| Formula | Symmetry | Theory | Remark | Debye temperature (elastic) [K] | lab value |
|---|---|---|---|---|---|
| hcp Ag | P63/mmc | EAM (force field) | - | 241.1 | Ag (phase not stated): Debye temperature = 220 K (100 to 300 K, calorimetric, chosen to fit specific heat at 100-300 K) |
| ordered Hf₀.₅Ti₀.₅N | P4/mmm | DFT-r2SCAN | - | 646.8 | - |
| ordered Ge₀.₂₅Si₀.₇₅ | P3m1 | DFT-PBEsol | - | 518.5 | - |
| In₂Ga₃AlN₆ | Pm | PET-OMat-S (machine-learned potential) | - | 534.0 | - |
| α-Fe | - | DFT (LDA) | - | 554.4 | Debye temperature = 453 K (calorimetric, heat capacity Debye fit) |
| InGa₂Al₃N₆ | P31m | DFT-r2SCAN | - | 678.8 | - |
| Ga₅AlP₅As | Cm | MACE-MPA-0 (machine-learned potential) | - | 349.8 | - |
| CSi₇ | Pm | PET-OMat-S (machine-learned potential) | - | 646.3 | - |
| Fe₃O₄ | F-43m | DFT-PBEsol | - | 475.3 | Fe3O4 (phase not stated): Debye temperature = 571 K (140 K, calorimetric, above Verwey transition, heat capacity) |
| gamma-TiAl | P4/mmm | DFT-PBEsol | - | 564.2 | - |
| AlFe₂Si | Fm-3m | DFT-PBEsol | doubtful | 688.3 | - |
| CuAu-ordered InGaP2 | P-4m2 | DFT-PBEsol | - | 350.2 | - |
| LiScO₂ | Pnma | DFT-PBEsol | - | 571.4 | - |